formula, case, theory, remark, transition-state energy relative to the adsorbed products [eV]
Si(100)-(2×1):Cl with one Cl on each dimer atom, "etch step (*Ge)SiCl3 + Cl(g) → *Ge• + SiCl4(g) (Cl• breaking the last Si-Ge back bond, from the Si side; once the site has reacted with 2 Cl2; Ge in place of three of the site's Si neighbours), 1.18 nm² cell", HSE06-D3(BJ)//r2SCAN+rVV10, this method missed its lab check on barriers; a lower path may exist; includes the strain of a crowded layer; other bonds change too; semilocal DFT tends to lower or remove radicals' barriers, 4.87
hydroxylated α-quartz SiO₂(0001) surface with a geminal silanol density of 9.7 OH/nm², "etch step (*O)2SiF2 + HF(g) + H2O(g) → (*O)SiF3 + *OH + H2O(g) (HF breaking the Si-O back bond, with H2O as the proton's relay), 1.44 nm² cell", RPBE//r2SCAN+rVV10, r2SCAN+rVV10 missed its lab check on barriers; a higher saddle may lie on the way; a lower path may exist; the saddle covers only a later part of the step; the saddle covers only part of the step, 0.69